{"formula": "NbMo₃S₃Se₅", "sg": "#8", "case": "point defect Bi_Se (site 3 of 5), 1 in 10", "xc": "r²SCAN+D3(BJ)", "density of states within about 0.4 eV of the Fermi level [states/eV per atom]": 0.430}
{"formula": "InMn2GaO6", "sg": "R3", "case": "neutral Ga-on-Mn antisite (site 1 of 2), 40-atom cell, from the pure elements", "xc": "DFT (r2SCAN)", "defect formation energy [eV]": 0.36}